Simulation summary

Si3≡Si• dangling bond near the Al2O3/Si(001) interface, 0.5 Å into the Si from interface 2, the lower (001) face of Si against Al2O3, total charge 0, reaction: among the atoms of Si• + HCl, a step that breaks O-H
functional: DFT (r2SCAN)
remark: one path at one site in one model; a more direct path may be much lower; more than one step, with one saddle converged; not checked against measurements
energy of the transition state relative to the neutral dangling bond alone and HCl in the gas: 0.62 eV

Si3≡Si• dangling bond near the HfSiO4/Si(001) interface, 0.5 Å into the Si from interface 2, the lower (001) face of Si against HfSiO4, total charge 0, reaction: Si• + HCl → Si-Cl + H
functional: RPBE
remark: one path at one site in one model; a route with other bond changes is lower; the released atom ends up bonded, not free; not checked against measurements
energy of the transition state relative to the neutral dangling bond alone and HCl in the gas: 1.35 eV